Calculated properties

We ran r2SCAN+rVV10 on H2 adsorbed on a full inhibitor layer of (diethylamino)trimethylsilane (bound by SiMe3(NEt2) + H* → SiC3H9* + C4H11N; 2.8 per nm²) on a-SiO2 with a surface OH coverage of 4.1 per nm² (supercell area of 1.45 nm²) (remark: this method missed its lab check on layers' densities and losses; one patch of a glass that a learned potential made; the slab has a lower form) and found that its adsorption energy of the intact molecule, negative when bound is -0.02 eV.

When tetrakis(dimethylamido)hafnium adsorbed on a full inhibitor layer of acetic acid (bound by AcOH → C2H3O2* + ½ H2; 7.6 per nm²) on Ru(0001) (clean surface) (supercell area of 1.57 nm²) is calculated with optB88-vdW//r2SCAN+rVV10 (remark: not checked against measurements), the adsorption energy of the intact molecule, negative when bound is -0.78 eV.

When Si2H6 adsorbed on a-Al2O3 with a surface OH coverage of 7.2 per nm² (supercell area of 1.11 nm²) is calculated with HSE06-D3(BJ)//r2SCAN+rVV10 (remark: not checked against measurements; includes a surface proton's move; one patch of a glass that a learned potential made; the slab has a lower form), the adsorption energy of the intact molecule, negative when bound is -0.77 eV.

We ran rev-vdW-DF2//r2SCAN+rVV10 on HfCl4 adsorbed on a full inhibitor layer of trimethoxy(propyl)silane (bound by Si(nPr)(OMe)3 + H* → SiC5H13O2* + CH4O; 2.5 per nm²) on amorphous HfO2 with 6.7 OH per nm² (1.19 nm² cell) (remark: not checked against measurements; includes a rearrangement of the surface; it binds more strongly between the inhibitors; one patch of a glass that a learned potential made) and found that its adsorption energy of the intact molecule, negative when bound is -0.86 eV.

We ran optB88-vdW//r2SCAN+rVV10 on (cyclopentadienyl)tris(dimethylamido)hafnium adsorbed on a full inhibitor layer of benzenethiol (bound by PhSH → C6H5* + S* + ½ H2; 2.0 per nm²), less one molecule per cell, on bare W(110) (1.48 nm² cell) (remark: not checked against measurements) and found that its adsorption energy of the intact molecule, negative when bound is -1.35 eV.

We ran rev-vdW-DF2//r2SCAN+rVV10 on MoO2Cl2 adsorbed on a full inhibitor layer of butyl(dimethylamino)dimethylsilane (bound by SiMe2(nBu)(NMe2) → SiC8H20N* + ½ H2; 2.0 per nm²), less one molecule per cell, on Mo(110) (clean surface) (supercell area of 1.54 nm²) (remark: not checked against measurements) and found that its adsorption energy of the intact molecule, negative when bound is -4.57 eV.

When RuO4 adsorbed on a full inhibitor layer of pivalic acid (bound by tBuCOOH + NH2* → C5H9O2* + NH3; 3.4 per nm²), less one molecule per cell, on amorphous Si3N4 surface with 4.3 NH2 nm⁻² and 4.3 NH nm⁻² (supercell area of 1.16 nm²) is calculated with rev-vdW-DF2//r2SCAN+rVV10 (remark: not checked against measurements; one patch of a glass that a learned potential made; the slab has a lower form), the adsorption energy of the intact molecule, negative when bound is -0.59 eV.

We ran r2SCAN+rVV10 on SiH2I2 adsorbed on a full inhibitor layer of aniline (bound by aniline → C6H6N* + ½ H2; 4.5 per nm²) on bare TiN(100) (1.78 nm² cell) (remark: not checked against measurements) and found that its adsorption energy of the intact molecule, negative when bound is -0.36 eV.

We ran rev-vdW-DF2//r2SCAN+rVV10 on tetrakis(dimethylamido)hafnium adsorbed on a full inhibitor layer of ethanol (bound by EtOH + OH* → C2H5O* + H2O; 4.5 per nm²), less one molecule per cell, on monoclinic ZrO2(-111), hydroxylated (4.5 bridging OH per nm²) (supercell area of 1.33 nm²) (remark: not checked against measurements; includes a rearrangement of the surface) and found that its adsorption energy of the intact molecule, negative when bound is -0.74 eV.